Crystal	Symmetry	System	Method	Remark	Result	measured
L10 MnGa	P4/mmm	(110) surface, 9.4 Å film	LDA	-	net magnetization 1.18 μ_B/atom	-
TiW3Al2C2(11-20) surface	P3m1, trigonal	7.5 Å slab	GGA-PBEsol	-	DOS within ~0.2 eV of EF 0.615 states/eV per atom	-
Sc2InGa3Al6P12	P1, triclinic	-	HSE	doubtful: it includes the strain energy of another functional's geometry	energy of mixing ΔE_mix (reference states: InGaAl2P4 and ScGaAl2P4, both in space group Pm) 0.201 meV/atom	-
InSbTe3	-	atomically thin sheet	GGA-PBEsol	-	lattice parameter a 4.241 angstrom; average nearest-neighbor distance 2.960 angstrom; vertical height h between the lowest and highest atoms 7.067 angstrom; mean separation ⟨d⟩ between indium and its 6 closest neighbors 2.994 angstrom	-
TiFeCo2	Fm-3m, cubic	-	GGA-PBE	-	maximum local spin moment 2.906 μB	-
La4Y2O9(0 0 1) surface	C2/m, monoclinic	8.8 Å slab	GGA-PBE	-	ionization energy 4.91 eV	-
C15 NaPt2	-	Sr substituting for Na, 1-in-8 replacement	GGA-PBE	-	DOS within ~0.4 eV of EF 0.376 states/eV per atom	-
chalcopyrite AgGaSe2(1 1 0) surface	-	4.2 Å slab	PBE0@PBE	-	theoretical band gap 3.92 eV	bulk AgGaSe2 (I-42d): band gap 1.8 eV
orthorhombic NiSi(0 0 1) surface	Pnma, orthorhombic	5.5 Å slab	GGA-PBEsol	-	surface energy per unit area 2.09 J m-2	-
TiSiC2	P3m1	(11-20) surface, 9.7 Å film	GGA-PBEsol	-	electron affinity 3.36 eV	-
ZrCo2	Fd-3m, cubic	Nb substituting for Zr, 1-in-8 replacement	GGA-PBE	-	DOS within ~0.4 eV of EF 1.220 states/eV per atom	-
HfZrTiN3	P3m1, trigonal	S substituting for N (next to 3 Hf and 3 Zr), x_S = 8.33%	r²SCAN	-	DOS within ~0.4 eV of EF 0.356 states/eV per atom	-